First-principles data

CaAu2As2 in I4/mmm | rMGGAC (remark: doubtful: the run may have ended in a false, metastable or unconverged electronic or spin state) | average DOS within approximately ±0.2 eV of the Fermi level: 0.319 states/eV per atom
BeCu2SnTe4 in I-4 | PBEsol+D3(BJ) | cell volume per atom: 25.4 A^3/atom
ordered ZnS0.25Se0.75 in Cm, under biaxial strain of -1.5% in the (001) plane | r²SCAN | total energy per atom referenced to zero strain: 3.291 meV atom⁻¹ | ⟨σ∥⟩ (tension positive): -1.624 GPa
BaAgIn6 in P4/mmm | PBEsol (remark: without LO-TO splitting) | highest phonon wavenumber at q = 0 (without LO–TO splitting): 176 cm-1